DFT results

HfO2 (polar orthorhombic, Pca2_1) co-doped with Y on 6.25% and Ce on 3.12% of cation sites, with charge-compensating vacancies on 1.56% of the O sublattice, zero external stress, one Hf29Y2CeO63 SQS supercell, one domain, index 1 for the long axis and 3 for the polar axis, pointing along P relative to fluorite | DFT (LDA) (remark: not checked against measurements) | elastic constant C11 400 GPa | elastic constant C22 396 GPa | elastic constant C33 391 GPa | elastic constant C23 136 GPa | elastic constant C13 137 GPa | elastic constant C12 165 GPa
wurtzite GaN with 8.33% Sr and 8.33% Zr on the cation sublattice, 0 GPa, Ga40Sr4Zr4N48 quasirandom supercell, single configuration, one polar domain | DFT (LDA) (remark: not checked against measurements) | elastic constant C11 287 GPa | elastic constant C12 132 GPa | elastic constant C13 108 GPa | elastic constant C33 296 GPa | elastic constant C44 75 GPa
polar orthorhombic (Pca21) HfO2 with Gd on 12.5% of the cation sites and F on 6.25% of the anion sites, stress-free, one quasi-random Hf28Gd4O60F4 cell, single domain, axis 1 the long one and 3 along the polarization as counted from fluorite | DFT (PBEsol) (remark: not checked against measurements) | elastic constant C11 367 GPa | elastic constant C22 368 GPa | elastic constant C33 364 GPa | elastic constant C23 131 GPa | elastic constant C13 121 GPa | elastic constant C12 147 GPa
silver-doped Hf0.5Zr0.5O2 in the polar Pca2_1 phase, Ag on 6.25% of cation sites with compensating V_O on 4.69% of O sites, zero external stress, one Hf15Zr15Ag2O61 SQS supercell, one domain, index 1 for the long axis and 3 for the polar axis, pointing along P relative to fluorite | DFT (LDA) (remark: not checked against measurements) | elastic constant C11 319 GPa | elastic constant C22 363 GPa | elastic constant C33 374 GPa | elastic constant C23 128 GPa | elastic constant C13 119 GPa | elastic constant C12 140 GPa
ZrO2 (polar orthorhombic, No. 29) doped with Ge and Ti on 6.25% and 6.25% of the cation sites respectively, zero external stress, one Zr28Ge2Ti2O64 SQS supercell, one domain, index 1 for the long axis and 3 for the polar axis, pointing along P relative to fluorite | hybrid DFT (HSE06) (remark: not checked against measurements; the polar phase is strongly distorted) | elastic constant C11 209 GPa | elastic constant C22 384 GPa | elastic constant C33 362 GPa | elastic constant C23 140 GPa | elastic constant C13 47 GPa | elastic constant C12 110 GPa
ZrO2 (polar orthorhombic, Pca2_1) co-doped with Y on 12.5% and Si on 6.25% of cation sites, with charge-compensating vacancies on 3.12% of the O sublattice, zero external stress, one Zr26Y4Si2O62 SQS supercell, one domain, index 1 for the long axis and 3 for the polar axis, pointing along P relative to fluorite | DFT (r2SCAN) (remark: not checked against measurements) | elastic constant C11 298 GPa | elastic constant C22 351 GPa | elastic constant C33 344 GPa | elastic constant C23 115 GPa | elastic constant C13 98 GPa | elastic constant C12 117 GPa
polar orthorhombic (Pca21) ZrO2 with Sn on 6.25% of the cation sites, (001) film at +2% biaxial strain, one quasi-random Zr30Sn2O64 cell, single domain, axis 1 the long one and 3 along the polarization as counted from fluorite | DFT (PBEsol) (remark: not checked against measurements) | elastic constant C11 210 GPa | elastic constant C22 339 GPa | elastic constant C33 328 GPa | elastic constant C23 103 GPa | elastic constant C13 57 GPa | elastic constant C12 61 GPa
wurtzite GaN with 8.33% Be and 8.33% Hf on the cation sublattice, 0 GPa, Ga40Be4Hf4N48 quasirandom supercell, single configuration, one polar domain | r²SCAN+rVV10 (remark: not checked against measurements) | elastic constant C11 337 GPa | elastic constant C12 134 GPa | elastic constant C13 109 GPa | elastic constant C33 350 GPa | elastic constant C44 89 GPa
Hf0.5Zr0.5O2 (polar orthorhombic, No. 29) doped with Sr and W on 3.12% and 3.12% of the cation sites respectively, zero external stress, one Hf15Zr15SrWO64 SQS supercell, one domain, index 1 for the long axis and 3 for the polar axis, pointing along P relative to fluorite | DFT (PBEsol) (remark: not checked against measurements) | elastic constant C11 335 GPa | elastic constant C22 369 GPa | elastic constant C33 354 GPa | elastic constant C23 124 GPa | elastic constant C13 103 GPa | elastic constant C12 134 GPa
wurtzite GaN with 4.17% Be and 4.17% Zr on the cation sublattice, 0 GPa, Ga44Be2Zr2N48 quasirandom supercell, single configuration, one polar domain | DFT (r2SCAN) (remark: not checked against measurements) | elastic constant C11 345 GPa | elastic constant C12 131 GPa | elastic constant C13 100 GPa | elastic constant C33 373 GPa | elastic constant C44 93 GPa
polar orthorhombic ZrO2 (space group Pca2_1) with 6.25% of the cations replaced by Y and 3.12% of the anions replaced by Cl, zero external stress, one Zr30Y2O62Cl2 SQS supercell, one domain, index 1 for the long axis and 3 for the polar axis, pointing along P relative to fluorite | DFT (r2SCAN) (remark: not checked against measurements) | elastic constant C11 325 GPa | elastic constant C22 347 GPa | elastic constant C33 339 GPa | elastic constant C23 110 GPa | elastic constant C13 88 GPa | elastic constant C12 123 GPa
magnesium-doped Hf0.25Zr0.75O2 in the polar Pca2_1 phase, Mg on 6.25% of cation sites with compensating V_O on 3.12% of O sites, zero external stress, one Zr23Hf7Mg2O62 SQS supercell, one domain, index 1 for the long axis and 3 for the polar axis, pointing along P relative to fluorite | r²SCAN+rVV10 (remark: not checked against measurements) | elastic constant C11 346 GPa | elastic constant C22 381 GPa | elastic constant C33 388 GPa | elastic constant C23 131 GPa | elastic constant C13 106 GPa | elastic constant C12 140 GPa
Hf0.5Zr0.5O2 (polar orthorhombic, Pca2_1) co-doped with Al on 3.12% and Gd on 3.12% of cation sites, with charge-compensating vacancies on 1.56% of the O sublattice, zero external stress, one Hf15Zr15AlGdO63 SQS supercell, one domain, index 1 for the long axis and 3 for the polar axis, pointing along P relative to fluorite | hybrid DFT (HSE06) (remark: not checked against measurements) | elastic constant C11 314 GPa | elastic constant C22 394 GPa | elastic constant C33 393 GPa | elastic constant C23 129 GPa | elastic constant C13 91 GPa | elastic constant C12 124 GPa
ZrO2 (polar orthorhombic, No. 29) doped with Ge and Ce on 6.25% and 6.25% of the cation sites respectively, zero external stress, one Zr28Ge2Ce2O64 SQS supercell, one domain, index 1 for the long axis and 3 for the polar axis, pointing along P relative to fluorite | r²SCAN+rVV10 (remark: not checked against measurements) | elastic constant C11 289 GPa | elastic constant C22 356 GPa | elastic constant C33 369 GPa | elastic constant C23 125 GPa | elastic constant C13 105 GPa | elastic constant C12 115 GPa
polar orthorhombic Hf0.5Zr0.5O2 (space group Pca2_1) with 3.12% of the cations replaced by Al and 1.56% of the anions replaced by H, zero external stress, one Zr16Hf15AlO63H SQS supercell, one domain, index 1 for the long axis and 3 for the polar axis, pointing along P relative to fluorite | DFT (PBEsol) (remark: not checked against measurements) | elastic constant C11 365 GPa | elastic constant C22 377 GPa | elastic constant C33 365 GPa | elastic constant C23 126 GPa | elastic constant C13 112 GPa | elastic constant C12 144 GPa
ZrO2 (polar orthorhombic, No. 29) doped with Ge and Ce on 3.12% and 3.12% of the cation sites respectively, zero external stress, one Zr30GeCeO64 SQS supercell, one domain, index 1 for the long axis and 3 for the polar axis, pointing along P relative to fluorite | r²SCAN+rVV10 (remark: not checked against measurements) | elastic constant C11 342 GPa | elastic constant C22 378 GPa | elastic constant C33 374 GPa | elastic constant C23 128 GPa | elastic constant C13 105 GPa | elastic constant C12 134 GPa